First-principles data

Task: estimate the HSE06 on r2SCAN geometries result for a Zn atom (bonded to 4 O; 3.34 Å from the defect) at an O vacancy holding one H (charge -1; as H on metal; the missing O was bonded to 3 In and 1 Ga; nearest metals Ga at 2.0 Å, In at 2.2 Å, In at 2.3 Å, In at 2.7 Å and In at 3.0 Å) in amorphous InGaZnO$_{4}$ with a low mass density of 5.53 g cm⁻³ (remark: such values missed their lab check; a learned potential made the glass; metals trap two of the electrons, and in HSE06 such forms are almost never as stable as charge +1).
Answer: quadrupole coupling C_Q of ⁶⁷Zn 17.0 MHz